Calculated properties

- Ni5Si [Cm]: r2SCAN meta-GGA ⟨V_Bader⟩(Ni) 10.6 Å^3, ⟨V_Bader⟩(Si) 10.1 Å^3
- Ca8AuSn2 [C2/m]: r2SCAN meta-GGA Ca 3d PDOS at EF (states/eV/Ca atom) 0.35, Au 5d PDOS at EF (states/eV/Au atom) 0.048, Sn 5s PDOS at EF (states/eV/Sn atom) 0.007, Sn 5p PDOS at EF (states/eV/Sn atom) 0.12
- CoRh9Ir2 [P4/mmm]: r2SCAN meta-GGA Fermi-level density of states g(EF) in the presence of SOC 1.00 per eV per atom, cohesive energy including spin-orbit coupling 5.39 eV per atom
- Rh3Tl2RbF12 [R-3m]: r2SCAN + spin-orbit coupling r²SCAN bandgap including SOC 1.36 eV
- GaZn3Mg4Sr2 [P-4m2]: r2SCAN meta-GGA mean net atomic charge of Sr from Bader analysis 1.34 e, mean net atomic charge of Mg from Bader analysis 1.24 e, mean net atomic charge of Zn from Bader analysis -1.98 e, mean net atomic charge of Ga from Bader analysis -1.73 e
- RhTi3N [Cmcm]: r2SCAN meta-GGA Re(ε) at 633 nm 2.0, ε2 at 633 nm 25
- Sc2TeO6 [P321]: r2SCAN meta-GGA me* (DOS) 0.98 m0, effective conduction band density of states (300 K) 2.4e+19 cm^-3, spacing of the two lowest CBs 0.30 eV, mh* 11 m0, effective hole mass for density of states calculations 13 m0, VB effective density of states at 300 K 1.2e+21 cm^-3
- Ca4SiP [P4/mmm]: r2SCAN meta-GGA Re(ε) at 633 nm 8.3, ε2 at 633 nm 4.4